Calculated properties

[PBEsol ΔSCF on r²SCAN+rVV10 geometries] OH-terminated m-ZrO2(-111) (4.5 bridging OH nm⁻²), C atom (in C6H5S; bonded to H and 2 C; one of 5 alike) of reacted PhSH (split into C6H5S (on Zr) and H (on O)), coverage 0.75 per nm² (remark: its lab check passed, but had no case like this; other products may be lower): EB(C 1s) (adsorbate-free surface E_vac = 0, calibrated to one experimental line) = 288.95 eV
[hybrid DFT (HSE06)] tetragonal (P42/nmc) ZrO2 with Ce on 12.5% of the cation sites, the dopants occupying adjacent cation planes in turn, normal to the b axis of the polar phase, stress-free, Zr28Ce4O64 cell (remark: not checked against measurements): ε∞ (mean) = 4.86
[DFT-PBEsol] SrTiO3 crystallized in a perovskite lattice, (111) film at -1% biaxial strain, space group P1, pseudocubic axes a ≤ b ≤ c (remark: not checked against measurements; functionals disagree on whether it's polar; the soft mode is very sensitive to the pseudopotentials; the cell is polar, so this may be a frozen ferroelectric's response; its symmetry isn't settled; omits the quantum motion that keeps real SrTiO3 non-polar): ionic contribution to the polarization based on formal charges = 6.3 μC/cm²
[DFT-PBEsol] adsorbate-free Si(001)-(2x1), band of the bend of SiH bonded to C and two Si (the lower in wavenumber of 2 such; one mode per cell) at the reacting site after the step SiH4(g) → SiH3* + H* (at the two atoms of one dimer (bare Si and bare C)), 2.4 nm² cell (remark: not checked against measurements; the product may have lower forms; rough, from few k-points): IIR per cell (in-plane, x + y) = 290 km/mol